Calculated properties

Li4Ce3ZrSe8 (R-3m) was studied in r2SCAN, where its net spin moment equals 0.2 Bohr magnetons per atom.
Within r2SCAN+rVV10, SrCa2ZnN (No. 123) is found to have a net spin moment of 0.0 Bohr magnetons per atom.
BaMnO2Cl (No. 63) was studied in r2SCAN+U, where its net spin moment equals 0.0 Bohr magnetons per atom.
TaFePt2 (P4/mmm) was studied in r2SCAN, where its net spin moment equals 0.0 Bohr magnetons per atom.
Ta2CoAs (No. 11) was studied in r2SCAN, where its net spin moment equals 0.2 Bohr magnetons per atom.
Within r2SCAN, TiVRhAl (F-43m) is found to have a net spin moment of 0.8 Bohr magnetons per atom.
Within r2SCAN+rVV10, Sr8P2N3 (No. 12) is found to have a net spin moment of 0.1 Bohr magnetons per atom.
Y2CuO4 (No. 139) was studied in r2SCAN+U, where its net spin moment equals 0.0 Bohr magnetons per atom.